Simulation summary

Within r2SCAN on HSE06 geometries, a nearest-neighbor Mg$_{Hf}$–H$_{i}$ pair in HfZrO$_{4}$ (Pc, No. 7) (polar orthorhombic phase, Hf and Zr in alternate (001) planes, charge 0, spin 1/2, about C1 symmetry, nucleus: Zr with 7 O at 2.02 to 2.28 Å, 2.27 Å from the atom with the most spin) (remark: this charge is never the stable one; the isotropic part is numerically unsure by about 3 MHz; the isotropic part lacks core polarization; in a test radical the isotropic part was over 25% off the all-electron value) is found to have an isotropic component of the ⁹¹Zr hyperfine tensor of 7.73 MHz.
Within hybrid DFT (HSE06), Se on O's site in monoclinic ZrO2 (P21/c) (charge +1, spin 1/2, on the O site with 3 Zr at a mean 2.09 Å, about C1 symmetry, nucleus: Zr with 6 O at 2.03 to 2.25 Å and 1 Se at 2.95 Å, 2.95 Å from the atom with the most spin) (remark: this charge is never the stable one; the isotropic part is numerically unsure by about 3 MHz; the isotropic part lacks core polarization) is found to have an isotropic component of the ⁹¹Zr hyperfine tensor of -5.93 MHz.